crystal  space group  theory  V/N [Å^3/atom]
Eu3Bi2S4F4  I4/mmm  r2SCAN+D3(BJ)  20
CsAuClF2  C2/m, no. 12  PET-MAD-S 1.6 (machine-learned potential)  27
B4Si4Ge4AsP3  P-4, no. 81  r2SCAN  16
ordered Ga0.6Al0.4As0.8Sb0.2  Cm, no. 8  r2SCAN  24
Ta5Pd  P-1, no. 2  r2SCAN  17
CaMgYZn  P4mm, no. 99  PET-OMAD-S (machine-learned potential)  25
YRh2Ga2  P4/nmm  PBEsol  17
SrCaCu2O4  I4/mmm  N12  12